compound, symmetry, system, theory, remark, highest-frequency Γ mode without LO–TO splitting [cm-1]
orthorhombic WSi2C3, No. 44, +0.75% [001] uniaxial strain, PET-OMat-S (machine-learned potential), without LO-TO splitting, 738